First-principles data

At the rMS-RPBEl level, trigonal Mg2ZnO3 (P-3m1) shows a cell volume per atom of 9.8 Å³ per atom.
According to r²SCAN, orthorhombic TiNiSi (Pnma) has a maximum first-shell Si–neighbour separation r_max of 2.625 Å.
According to MACE-MPA-0 (machine-learned potential), orthorhombic Pb2ZrTiO6 (Pmm2) (biaxially strained by -0.75% in the (001) plane) (remark: doubtful: it relaxed to a cell whose proportions differ from the given one's by over 8%) has an elastic strain energy of 0.271 meV atom⁻¹ and an average in-plane stress (tensile positive) of -0.360 GPa.
According to HSE12s, Zr12Cu3Ni (I4/mmm) has a cell volume per atom of 20.3 Å³ per atom.